Relaxed structures from a DFT study of the reaction Al-O + HCl → Al-Cl + H-O of one molecule with one Al-O bond in amorphous Zr2Al2O7

They can include metastable forms, forms that only their symmetry keeps from distorting, and reference structures, such as a clean host or a free molecule. Many lattices were held, and may come from another functional. Learned potentials proposed many of the starting structures, and made any amorphous part.

A cell of the film with the gas or its products, at a minimum along the reaction's path (20 Al, 1 Cl, 1 H, 70 O and 20 Zr atoms), relaxed in r2SCAN+rVV10:
112
Lattice="10.6867 0.0143 -0.0203 0.0135 10.9245 -0.0034 -0.0197 -0.003 10.4677" pbc="T T T"
Al 3.943 2.571 0.038
O 8.709 0.377 0.176
O 5.707 2.566 0.167
Zr 2.704 7.727 0.32
O 5.902 10.36 0.306
O 7.727 4.27 0.385
O 0.576 0.924 0.559
O 2.027 5.512 0.846
O 9.559 6.122 0.832
Al 9.451 4.262 1.055
O 2.06 9.989 1.234
O 2.897 2.846 1.45
O 4.996 4.554 1.552
Zr 5.324 6.483 1.754
O 7.649 9.641 1.789
Zr 6.754 3.107 1.913
O 1.289 7.553 1.909
Zr 8.806 7.857 1.95
O 3.991 8.099 2.013
O 8.876 2.763 2.067
Al 6.045 10.627 2.106
Zr 9.035 0.49 2.179
Zr 2.01 1.08 2.154
O 7.024 1.129 2.301
O 10.065 9.489 2.275
O 10.605 4.391 2.444
Al 0.981 5.795 2.356
O 7.191 6.553 2.381
Al 1.052 9.212 2.412
O 4.187 0.286 2.736
O 0.122 1.429 3.09
Zr 3.644 4.046 3.078
O 5.282 2.69 3.313
Al 10.21 3.061 3.549
O 10.235 6.808 3.479
O 4.506 5.981 3.558
Zr 3.875 9.328 3.626
O 5.912 9.655 3.609
O 7.191 4.368 3.738
H 0.353 7.345 3.65
O 1.768 10.274 3.663
O 2.007 5.18 3.767
O 2.625 2.305 3.859
O 8.065 7.936 4.08
Al 7.351 6.125 4.2
O 8.567 10.704 4.179
Cl 1.934 7.856 4.61
Zr 4.209 1.476 4.758
Al 7.299 9.52 4.771
O 9.012 2.492 4.858
Al 6.335 3.312 4.918
O 0.36 3.77 5.21
Al 4.472 6.555 5.213
Al 9.441 0.808 5.295
O 4.598 3.732 5.267
O 4.392 8.29 5.295
O 3.467 10.593 5.414
O 6.18 1.575 5.481
Zr 9.67 7.609 5.496
Al 1.605 5.138 5.594
O 6.171 6.312 5.565
Al 1.575 10.108 5.603
O 0.532 0.7 5.7
O 8.548 5.882 5.669
O 0.036 9.238 6.137
O 3.284 5.725 6.184
O 6.151 9.919 6.209
O 0.465 6.331 6.275
O 8.197 8.797 6.295
O 7.157 3.882 6.406
Zr 9.233 3.985 6.354
O 3.24 2.028 6.564
O 8.637 0.396 6.775
Zr 1.263 2.207 6.825
Al 4.269 9.52 6.759
Al 7.022 5.674 7.025
O 2.373 9.372 7.203
Zr 3.946 3.867 7.259
O 1.823 4.163 7.301
Zr 6.609 0.838 7.367
Al 6.764 8.652 7.47
Al 9.292 9.777 7.535
O 10.072 2.744 7.603
Zr 1.199 7.688 7.833
O 5.039 8.166 7.752
O 5.447 2.542 7.962
O 9.803 8.005 7.953
O 4.869 10.827 8.022
O 5.466 5.252 8.066
O 7.321 7.09 8.091
O 8.341 4.885 8.225
Al 4.585 6.741 8.643
O 7.534 9.897 8.552
O 1.343 1.53 8.668
O 10.402 10.606 8.678
O 7.863 1.969 8.762
O 2.781 6.623 8.803
O 0.269 5.968 8.889
Zr 6.795 3.564 9.095
O 3.374 3.741 9.324
Zr 9.04 6.624 9.274
Zr 9.931 1.587 9.406
Zr 1.48 4.575 9.598
O 1.062 8.496 9.701
O 3.416 9.291 9.721
Zr 1.618 10.556 9.682
Al 4.542 10.591 9.715
O 10.497 3.551 10.232
O 3.398 0.897 10.271
O 4.757 6.909 10.36
O 8.332 8.203 10.42
Al 7.619 9.877 10.379

A cell of the film after the reaction (20 Al, 1 Cl, 1 H, 70 O and 20 Zr atoms), relaxed in r2SCAN+rVV10:
112
Lattice="10.6867 0.0143 -0.0203 0.0135 10.9245 -0.0034 -0.0197 -0.003 10.4677" pbc="T T T"
Al 3.938 2.532 0.028
O 8.691 0.396 0.167
O 5.698 2.548 0.163
Zr 2.677 7.73 0.346
O 5.89 10.333 0.293
O 7.726 4.22 0.379
O 0.549 0.882 0.576
O 9.506 6.09 0.781
O 2.074 5.493 0.91
Al 9.448 4.247 1.04
O 2.028 9.923 1.27
O 2.887 2.833 1.43
O 5.013 4.563 1.535
Zr 5.322 6.491 1.765
O 1.159 7.536 1.815
O 7.663 9.638 1.762
Zr 6.752 3.098 1.906
Zr 8.834 7.855 1.913
O 3.924 8.065 2.049
O 8.879 2.765 2.087
Al 6.051 10.613 2.093
Zr 9.039 0.478 2.176
Zr 2.002 1.052 2.154
O 7.019 1.123 2.288
Al 1.006 5.84 2.411
O 7.191 6.589 2.373
O 10.061 9.474 2.375
O 10.596 4.407 2.456
Al 1.049 9.147 2.516
O 4.209 0.293 2.728
Zr 3.635 4.048 3.039
O 0.12 1.428 3.088
O 5.284 2.72 3.324
O 10.142 6.618 3.443
H 9.781 5.709 3.46
Al 10.205 3.045 3.553
O 4.517 5.966 3.566
Zr 3.865 9.354 3.618
O 5.912 9.608 3.58
O 7.205 4.405 3.739
O 1.787 10.351 3.666
O 2.632 2.319 3.84
O 2.025 5.18 3.784
O 8.105 7.959 4.055
Al 7.353 6.173 4.206
O 8.534 10.741 4.17
Cl 1.761 7.904 4.457
Zr 4.2 1.502 4.77
Al 7.308 9.517 4.754
O 9.009 2.498 4.868
Al 6.328 3.343 4.91
O 0.339 3.805 5.204
Al 4.469 6.561 5.212
Al 9.444 0.808 5.294
O 4.592 3.767 5.279
O 4.298 8.287 5.275
Zr 9.747 7.652 5.433
O 3.471 10.615 5.42
O 6.173 1.6 5.482
Al 1.615 5.14 5.597
O 6.177 6.372 5.572
Al 1.56 10.151 5.588
O 0.545 0.765 5.691
O 8.574 5.915 5.667
O 10.649 9.376 6.026
O 3.267 5.779 6.2
O 6.14 9.91 6.181
O 0.503 6.362 6.259
O 8.203 8.787 6.273
O 7.145 3.918 6.398
Zr 9.22 3.994 6.355
O 3.24 2.047 6.569
Al 4.255 9.512 6.74
O 8.63 0.407 6.771
Zr 1.265 2.226 6.861
Al 7.035 5.701 7.025
O 2.345 9.319 7.141
Zr 3.952 3.889 7.261
O 1.833 4.179 7.295
Zr 6.6 0.835 7.358
Al 6.768 8.657 7.442
Al 9.312 9.774 7.486
O 10.076 2.77 7.618
O 5.036 8.163 7.73
Zr 1.268 7.617 7.841
O 9.864 7.996 7.877
O 5.442 2.548 7.957
O 4.851 10.818 8.011
O 5.473 5.267 8.078
O 7.329 7.11 8.1
O 8.341 4.898 8.227
O 7.519 9.905 8.529
O 1.335 1.504 8.683
O 7.858 1.974 8.74
Al 4.613 6.759 8.669
O 10.383 10.598 8.676
O 0.298 5.934 8.896
O 2.81 6.587 8.856
Zr 6.789 3.567 9.091
Zr 9.072 6.65 9.235
O 3.368 3.711 9.321
Zr 9.917 1.58 9.396
Zr 1.506 4.564 9.66
O 1.046 8.473 9.678
O 3.383 9.275 9.704
Zr 1.577 10.523 9.711
Al 4.523 10.563 9.704
O 3.378 0.858 10.29
O 10.523 3.523 10.258
O 4.791 6.966 10.378
O 8.412 8.245 10.384
Al 7.622 9.885 10.353

A cell of the film after the reaction (20 Al, 1 Cl, 1 H, 70 O and 20 Zr atoms), relaxed in r2SCAN+rVV10:
112
Lattice="10.7148 -0.112 -0.1172 -0.1106 10.9551 0.1812 -0.1167 0.1838 10.5795" pbc="T T T"
O 9.541 2.412 0.049
O 4.982 0.835 0.199
O 8.834 7.277 0.154
O 7.843 10.621 0.193
Zr 9.949 0.302 0.397
O 6.941 5.304 0.514
O 1.357 7.586 0.603
O 9.549 5.057 0.828
Zr 3.097 0.209 1.084
O 3.677 9.082 1.127
Al 5.306 5.017 1.245
O 0.934 3.304 1.314
O 2.952 5.146 1.28
Al 8.205 6.152 1.467
O 7.641 2.949 1.558
O 0.983 10.88 1.593
O 4.939 6.628 1.746
Zr 5.617 8.493 1.828
O 9.627 9.355 1.919
Zr 9.685 3.321 2.088
Zr 2.888 7.122 2.082
O 9.844 1.177 2.248
O 3.228 2.218 2.397
O 7.496 7.519 2.443
O 5.285 4.12 2.737
Al 0.549 9.636 2.748
Zr 2.199 3.924 2.809
O 8.232 5.01 3.006
O 6.537 9.855 2.969
O 1.804 8.55 3.289
O 3.146 10.784 3.317
Zr 6.804 3.17 3.396
O 5.704 1.428 3.504
O 0.24 4.339 3.543
O 4.389 8.128 3.528
Zr 8.444 9.013 3.52
O 2.47 5.874 3.688
Al 3.92 1.353 3.756
Al 9.6 0.864 3.955
O 9.011 2.618 4.052
O 10.537 10.132 4.158
Al 3.154 9.276 4.349
Al 6.258 10.914 4.411
Al 8.293 5.908 4.489
O 8.08 10.905 4.513
O 9.285 7.386 4.568
O 1.888 2.949 4.753
O 6.597 6.068 5.011
O 4.749 10.031 5.055
O 7.288 8.74 5.34
Zr -0.082 3.467 5.376
Al 2.457 6.163 5.431
Zr 5.501 7.842 5.399
O 10.518 1.107 5.491
O 3.838 1.507 5.512
O 6.777 3.344 5.544
O 3.874 4.772 5.726
O 9.328 5.123 5.721
O 3.439 7.75 5.703
O 2.174 9.889 5.929
Al 0.478 10.505 5.935
O 6.447 0.592 6.001
O 1.105 7.362 6.055
O 1.349 4.874 6.219
Al 10.103 7.335 6.179
Zr 5.731 4.825 6.531
Zr 2.875 3.054 6.583
O 9.888 9.15 6.666
O 9.17 2.942 7.029
Zr 7.589 9.909 6.99
Zr 4.378 10.907 6.999
H 1.092 5.278 7.065
Al 2.293 8.352 7.063
O 5.59 9.161 7.091
Zr 7.144 2.152 7.26
O 0.943 2.691 7.33
O 5.73 6.709 7.317
Al 10.244 1.445 7.404
O 5.039 3.084 7.532
Al 9.015 4.843 7.468
O 8.648 0.601 7.56
O 0.664 10.977 7.735
Cl 3.043 6.271 7.833
O 9.666 6.604 7.772
O 3.255 1.279 7.959
O 7.331 4.481 8.004
O 5.949 0.343 8.333
O 3.514 9.155 8.269
Al -0.107 9.55 8.438
O 7.562 8.666 8.492
O 1.128 8.317 8.617
O 2.72 3.83 8.815
Zr 5.274 8.033 8.776
Al 1.812 0.814 8.894
O 9.71 4.514 9.069
O 0.123 1.416 9.344
O 6.783 2.381 9.464
Zr 4.282 2.635 9.46
O 9.736 9.671 9.762
Zr 0.71 3.443 9.903
O 1.221 5.442 9.883
Zr 10.432 6.641 9.862
Al 6.424 0.692 10.005
Al 3.028 5.456 10.003
Al 2.438 8.672 10.024
Zr 7.909 3.978 10.147
O 3.636 7.247 10.088
O 2.089 10.402 10.055
Al 8.055 9.031 10.171
O 2.412 1.934 10.293
O 4.603 4.473 10.304
O 6.187 8.737 10.487
